Calculated properties

Within ωB97M-V//r2SCAN+rVV10, the reaction O-H* + O-WCl5* → (O)2WCl4* + HCl (later ligand exchange; following O-H* + WCl6 → O-WCl5* + HCl; the grafted W is bonded to one O of the surface) on a-SiO2 surface, OH coverage 4.1 nm⁻² (lateral cell area of 1.45 nm²) (remark: r2SCAN+rVV10 missed its lab check on barriers; may be largely strain; one patch of a glass that a learned potential made) is found to have an activation energy barrier (Ea) of 1.89 eV and a reverse barrier from the adsorbed products of 1.48 eV.